DFT results

InCu2Pd [P4/mmm, #123]; SCAN; volume 14 Å³/atom
Pd4Ca2SiGeSb2 [Amm2, #38]; r2SCAN; volume 20 Å³/atom
SnSi3 [P-3m1], +4.5% uniaxial strain along [0001]; r2SCAN; volume 24 Å³/atom
AgPdSrLa [Amm2, #38]; SevenNet-l3i5 (machine-learned potential); volume 29 Å³/atom